{"formula": "PuNF", "sg": "No. 129", "xc": "DFT-r2SCAN", "cohesive energy per atom [eV/atom]": 5.66, "ρ_calc [g/cm^3]": 10.81}